DFT results

[PBE0] GaAlBSb3 [Cc, #9], P1 ordering, 71% unlike pairs (remark: doubtful: it includes the strain energy of another functional's geometry): total energy with respect to the Cm-ordered phase = -20.81 meV per atom
[r2SCAN] LaNiAl [P-62m, #189], under biaxial strain of +0.8% in the (0001) plane: a-axis length = 7.175 angstrom, lattice parameter c = 4.075 angstrom, density ρ = 6.158 g/cm^3, mean nearest-neighbour (NN) spacing = 2.773 angstrom, shortest La–X distance (X in the first shell) = 2.957 angstrom, d_max from La to its first coordination shell = 3.712 angstrom